DFT results

HfMoV2O8 (hafnium molybdenum vanadium oxide) (space group C222), superlattice, 1/1 stacking by DFT-PBEsol -> mean separation ⟨d⟩ between hafnium and its 6 closest neighbors 2.051 angstrom
HfZrCN (space group C2/m), 1 + 1 superlattice by DFT (r2SCAN) -> mean separation ⟨d⟩ between hafnium and its 6 closest neighbors 2.295 angstrom, mean separation ⟨d⟩ between zirconium and its 6 closest neighbors 2.323 angstrom